| crystal | case | theory | remark | result |
|---|---|---|---|---|
| amorphous ternary oxide containing indium and zinc in a mole ratio of 1 to 5 | Zn atom (bonded to 5 O; 3.30 Å from the defect) at interstitial H (charge -1; as H on metal; nearest metals Zn at 1.7 Å, Zn at 1.7 Å, Zn at 1.7 Å, Zn at 3.3 Å and Zn at 3.4 Å) | DFT (r2SCAN) | not checked against measurements; a learned potential made the glass; usually not the lowest form at this charge; without the cell's charged background, about 0.2 eV higher per unit of positive charge; with the core hole its sign may differ | initial-state ΔBE(Zn 1s) vs. the Zn mean in the defect-free film -0.09 eV; initial-state zinc 1s core-electron binding energy minus that of the same atom without the defect 0.03 eV |
| Mn diffusion along the coincidence interface of Cu(001) with TiN(001) | surface cell ratio 13:9, misorientation 33.7°, ε1 = 1.5% and ε2 = 1.5% in TiN | DFT-PBEsol | the same calculation in r2SCAN missed its lab check; an idealized interface | segregation energy relative to the most stable site in bulk Cu (negative = favourable) -0.53 eV |